Computed values

InAl3Ga2N6 (space group Cm, #8) / LDA / mixing energy relative to InGa5N6 and InAl5N6 in the P31m structure: -5.662 meV per atom